First-principles data

Within r²SCAN molecular dynamics, one impact of a neutral 25 eV He atom on bare W(100) (incident along the normal, on a line that passes 1.87 Å from W at the top and 0.60 Å from W 1.5 Å below the top, slab at 0 K, depths below the host's highest atom, negative above it) (remark: one trajectory, not a mean) is found to have a slab kinetic energy at 71.9 fs of 0.29 eV.

One impact of a neutral 14.3 eV Xe atom on uncovered Pt(111) substrate (polar angle of incidence 45°, impact parameters of 1.59 Å and 1.69 Å with respect to two first-layer Pt atoms, surface temperature 0 K, depth counted downward from the top host atom) was studied in r²SCAN molecular dynamics (remark: one trajectory, not a mean), where its slab kinetic energy at 303.9 fs equals 2.42 eV.

Within r²SCAN molecular dynamics, one impact of a neutral 25 eV Ar atom on initially clean Si(100)-p(2×2) buckled-dimer surface with Cl at a coverage of 10.2 × 10¹⁴ cm⁻² (incident along the normal, aimed at a point 0.1 Å from the highest Si atom, on a line that passes 1.85 Å from Cl 1.0 Å above the top and 0.10 Å from Si at the top, slab at 0 K, depths below the host's highest atom, negative above it) (remark: one trajectory, not a mean) is found to have a slab kinetic energy at 1.2 fs of 0.00 eV, a slab kinetic energy at 7.1 fs of 0.00 eV, a slab kinetic energy at 13.1 fs of 0.01 eV, a slab kinetic energy at 19.2 fs of 0.19 eV, a slab kinetic energy at 26.5 fs of 2.32 eV and a slab kinetic energy at 30.4 fs of 6.21 eV.

Within r²SCAN molecular dynamics, one impact of a neutral 35 eV Ar atom on clean m-HfO₂(1̄11) (θ = 0° from the surface normal, impact parameter b = 0.80 Å (O, depth 1.2 Å) and 1.59 Å (Hf, depth 1.2 Å), T_slab = 0 K, depth = 0 at the topmost host atom, negative above) (remark: one trajectory, not a mean) is found to have a slab kinetic energy at 337.8 fs of 10.21 eV.

One impact of a neutral 5 eV Ar atom on graphite(0001) slab (polar angle of incidence 45°, impact parameters of 1.90 Å and 0.92 Å with respect to two first-layer C atoms, surface temperature 0 K, depth counted downward from the top host atom) was studied in r²SCAN molecular dynamics (remark: the total energy wasn't well conserved; one trajectory, not a mean), where its slab kinetic energy at 1.3 fs equals 0.00 eV, its slab kinetic energy at 15.6 fs equals 0.01 eV, its slab kinetic energy at 28.6 fs equals 0.06 eV, its slab kinetic energy at 44.2 fs equals 0.42 eV, its slab kinetic energy at 46.8 fs equals 0.53 eV and its slab kinetic energy at 62.4 fs equals 0.95 eV.